Calculated properties

a Si dangling bond (backed by two O and one Si) near the interface of SiO2 on Si(110), 1.4 Å into the amorphous SiO2 from interface 1, total charge 0, reaction: Si-F + H2O → Si-OH + HF
functional: r2SCAN
remark: one path at one site in one model; a route with other bond changes is lower; not checked against measurements
ΔE_TS relative to a lone neutral passivated DB and H₂O gas: 1.39 eV

Si DB backed by three Si atoms near the Si(001)/Al₂O₃ interface, 0.5 Å into the Si from interface 2, the lower (001) face of Si against Al2O3, total charge 0, reaction: Si-F + H2O → Si-OH + HF
functional: HISS
remark: one path at one site in one model; an end point may not be fully relaxed; more than one step, with one saddle converged; not checked against measurements
ΔE_TS relative to a lone neutral passivated DB and H₂O gas: 1.30 eV